[PBEsol ΔSCF on r²SCAN+rVV10 geometries] α-cristobalite SiO2(101) with 4.9 single silanols per nm², C atom (in C2H7HfO2; bonded to 3 H and O; one of 2 alike) of the adsorbed product of the step O-Hf(OMe)3* → O-HfH(OMe)2* + H2C=O (earlier: Hf(OMe)4 monomer binds at O-H and loses OMe as MeOH), coverage 0.61 per nm² (remark: not checked against measurements; the product may have lower forms): core-level C 1s binding-energy shift (relative to C bonded to 3 H and O in gaseous Hf(OMe)4) = -0.19 eV
[HSE06 ΔSCF on r²SCAN+rVV10 geometries] surface-hydroxylated m-HfO2(-111) (2.3 OH_t and 2.3 OH_br per nm²), C atom (in C8H13HfO; bonded to 3 H and Hf, and to Hf of the surface) of the adsorbed product of the step O-H* + Hf(MeCp)2Me(OMe) → O-Hf(MeCp)Me(OMe)* + MeCpH, surface concentration Γ = 0.76 nm⁻² (remark: not checked against measurements; the product may have lower forms): core-level C 1s binding-energy shift (relative to C bonded to 3 H and Hf in gaseous Hf(MeCp)2Me(OMe)) = 0.22 eV
[RPBE ΔSCF on r²SCAN+rVV10 geometries] pristine W(110), C atom (in C3H9Si; bonded to 3 H and Si) of reacted SiHMe3 (split into C3H9Si (on W) and H (on W)), surface concentration Γ = 0.88 nm⁻² (remark: not checked against measurements; other products may be lower): core-level C 1s binding-energy shift (relative to C bonded to 3 H and Si in gaseous SiHMe3, after adding the adsorbate-free surface's work function) = -1.39 eV
[HSE06 ΔSCF on r²SCAN+rVV10 geometries] Si(100)-(2×1) slab with one NH2 at the same end of every dimer in a row and one H at the opposite end, C atom (in C5H8O2; bonded to H and 2 C) of reacted acetylacetone (enol) (inserted into a surface Si-Si bond), surface concentration Γ = 0.85 nm⁻² (remark: not checked against measurements; other products may be lower): core-level C 1s binding-energy shift (relative to C bonded to H and 2 C in gaseous Hacac) = -1.90 eV
[HSE06 ΔSCF on r²SCAN+rVV10 geometries] bare a-InGaZnO4 surface, C atom (bonded to H and 2 C; one of 6 alike) of intact adsorbed MgCp2, surface concentration Γ = 0.86 nm⁻² (remark: not checked against measurements; one small patch, and a learned potential made the glass; partly dissociated, with a bond stretched by over 18%; at best metastable, as a reacted form is lower): core-level C 1s binding-energy shift (relative to C bonded to H, 2 C and Mg in gaseous MgCp2) = -0.41 eV
[r²SCAN ΔSCF on r²SCAN+rVV10 geometries] pristine Mo(110), C atom (in C2H2; bonded to H and C, and to 3 Mo of the surface; one of 2 alike) of reacted C2H4 (split into C2H2 (on Mo) and 2 × H (on Mo)), surface concentration Γ = 0.89 nm⁻² (remark: not checked against measurements; other products may be lower): core-level C 1s binding-energy shift (relative to C bonded to 2 H and C in gaseous C2H4, after adding the adsorbate-free surface's work function) = -2.57 eV, initial-state part of the C 1s shift (relative to C bonded to 2 H and C in gaseous C2H4, after adding the adsorbate-free surface's work function) = 1.48 eV, final-state (screening) part of the C 1s shift (relative to C bonded to 2 H and C in gaseous C2H4, after adding the adsorbate-free surface's work function) = -4.05 eV
[r²SCAN ΔSCF on r²SCAN+rVV10 geometries] Ru(0001) with a quarter monolayer of atomic oxygen adsorbed at hcp hollows in a (2×2) arrangement, C atom (in C11H13Hf; bonded to H, 2 C and Hf; one of 10 alike) of reacted HfCp2Me2 (split into C11H13Hf (on O) and CH3 (on Ru)), surface concentration Γ = 0.99 nm⁻² (remark: not checked against measurements; other products may be lower): core-level C 1s binding-energy shift (relative to C bonded to H, 2 C and Hf in gaseous HfCp2Me2, after adding the adsorbate-free surface's work function) = -0.22 eV, initial-state part of the C 1s shift (relative to C bonded to H, 2 C and Hf in gaseous HfCp2Me2, after adding the adsorbate-free surface's work function) = 1.32 eV, final-state (screening) part of the C 1s shift (relative to C bonded to H, 2 C and Hf in gaseous HfCp2Me2, after adding the adsorbate-free surface's work function) = -1.54 eV
[HSE06 ΔSCF on r²SCAN+rVV10 geometries] non-crystalline Si3N4 functionalized with NH2 at 4.3 groups/nm² and NH at 4.3 groups/nm², C atom (in C4F5; bonded to 2 F and C) of reacted hexafluorobutadiene (split into C4F5 (on N) and F (on Si)), surface concentration Γ = 0.86 nm⁻² (remark: not checked against measurements; one small patch, and a learned potential made the glass; the surface is metastable, as it has a lower form; other products may be lower; less sure, as electrons probably drifted into a level that the hole pulls down): core-level C 1s binding-energy shift (relative to C bonded to 2 F and C in gaseous C4F6) = -2.49 eV